DFT results

## Re2Co4TlGa (space group R-3m)
DFT (PBE) results
remark: not the ground state
DOS within ~0.2 eV of E_F: 0.964 states/eV per atom
spin polarization near the Fermi level: 10.95 %
maximum spin magnetic moment on a single atom: 1.169 Bohr magnetons

## trigonal Zr2Mo3C3Sn2 (space group P3m1, No. 156), at p = 3 GPa
DFT (PBE) results
DOS within ~0.2 eV of E_F: 0.665 states/eV per atom

## tau-MnAl
r2SCAN+rVV10 results
DOS within ~0.2 eV of E_F: 0.514 states/eV per atom
Fermi velocity averaged over the Fermi surface: 5.097 10⁵ m/s
spin polarization near the Fermi level: -46.84 %
maximum spin magnetic moment on a single atom: 2.756 Bohr magnetons
measured: MnAl (τ, P4/mmm): ordered moment 1.94 μB (for Mn)

## orthorhombic CoNi2CuAl4 (space group Pmmm, No. 47)
DFT (PBEsol) results
DOS within ~0.2 eV of E_F: 0.472 states/eV per atom

## NaInB2C2 (space group P-3m1)
DFT (PBE) results
DOS within ~0.2 eV of E_F: 0.233 states/eV per atom

## monoclinic SnCdTe2 (space group C2/m, No. 12), keeping the SnGeTe2 lattice
DFT (PBEsol) results
DOS within ~0.2 eV of E_F: 0.280 states/eV per atom
Fermi velocity averaged over the Fermi surface: 6.687 10⁵ m/s

## monoclinic CrFeB8 (space group C2/m, No. 12)
DFT (r2SCAN) results
remark: doubtful
DOS within ~0.2 eV of E_F: 0.086 states/eV per atom

## rhombohedral InGaNSb (space group R3m, No. 160), (0001) in-plane biaxial strain of +1%
DFT (PBEsol) results
DOS within ~0.2 eV of E_F: 0.194 states/eV per atom
avg. in-plane stress (+ = tension): 1.328 GPa